First-principles data

crystal & symmetry & system & theory & result \\
\hline
Cu3SSe3V & R3m & - & DFT (PBEsol) & elastic constant C33 68.70 GPa; elastic constant C44 28.74 GPa; Poisson's ratio (Hill average) 0.259; longitudinal speed of sound in a polycrystal 3.845 km/s; transverse speed of sound in a polycrystal 2.193 km/s; elastic Debye temperature 265.8 K \\
La6PS5(010) & C2/m & d_slab = 18.6 Å & PET-MAD-S 1.6 (machine-learned potential) & surface energy 1.09 J/m2 \\
holmium phosphate (HoPO4) & - & thin (110)-oriented layer, around 10 Å in thickness & DFT (PBEsol) & ionization energy 6.71 eV \\
HgSSeZn(110) & P2221 & d_slab = 4.1 Å & HSE06 hybrid DFT & ionization energy 6.30 eV \\